Computed values

| Crystal | Case | Theory | Remark | Result |
|---|---|---|---|---|
| the 180° domain wall on (31-40) in wurtzite ZnS | an IDB* with a kink every 3½ cells, whose step moves those kinks, at +4% biaxial strain across the polar axis | HSE06 on r²SCAN+rVV10 geometries | not checked against measurements; small changes of the gap are unreliable | calculated band-gap energy (of a single domain, on the supercell's k-mesh) 3.01 eV; calculated band-gap energy (with the walls, on the supercell's k-mesh) 2.99 eV; VBM position relative to the single-domain VBM 0.02 eV; ΔE_CBM (vs. single domain) 0.01 eV |
| polar Pca2₁ ZrO₂ containing Er on 6.25% of cation sites together with compensating O-site vacancies on 1.56% of O sites | (001) film at 0% biaxial strain, one quasi-random Zr30Er2O63 cell | DFT-PBEsol | not checked against measurements; 4f levels left out | calculated band-gap energy (counting any defect levels) 3.33 eV |
| tetragonal (P42/nmc) HfO₂ doped with 6.25 at.% Ce (cation basis) | clamped to the polar phase's (001) plane at -3% biaxial strain, in its own lowest orientation, one quasi-random Hf30Ce2O64 cell | HSE06 on r²SCAN+rVV10 geometries | not checked against measurements | calculated band-gap energy (counting any defect levels) 4.29 eV |
| HfO₂ in the tetragonal P42/nmc phase with 3.12% anion-site N substitution and compensating vacancies on 1.56% of the O sites | stress-free, Hf32O61N2 cell | hybrid DFT (HSE06) | not checked against measurements; the tetragonal cell is distorted, and is tetragonal only on average | calculated band-gap energy (counting any defect levels) 5.36 eV |